DFT results

| formula | space group | case | theory | remark | result |
|---|---|---|---|---|---|
| hexagonal MnMoP2 | P63/mmc | - | DFT-r2SCAN | doubtful | elastic constant C44 168.2 GPa; Poisson's ratio (Hill average) 0.203; longitudinal speed of sound in a polycrystal 6.832 km/s; transverse speed of sound in a polycrystal 4.172 km/s; elastic Debye temperature 571.6 K |
| L10 AuCu | - | +1.6% strain along the [110] axis, no transverse cell relaxation | DFT-r2SCAN | - | mean distance to the nearest neighbour 2.698 Å; shortest distance from Cu to its first shell of neighbours 2.698 Å; longest distance from Cu to its first shell of neighbours 2.860 Å |
| monoclinic Pb3Se4 | C2/m | same cell size and shape as Sn3Se4 | DFT-HSE06 | - | density of states within about 0.2 eV of the Fermi level 0.353 states/eV per atom |
| monoclinic Cu4ZnHgGe2S2Se6 | Cm | (001) in-plane biaxial strain of -1.5% | DFT-PBEsol | - | volume 21.0 Å³/atom |